Calculated properties

r2SCAN+rVV10 run on a-C:H (95 at.% C and 5 at.% H, 3.050 g/cc) (remark: a learned potential made the glass) finished: Young's modulus = 694 GPa, mean coordination number = 3.72, average bond length = 1.520 Å, ΔE_form = 0.560 eV/atom, pressure P = 9.1 GPa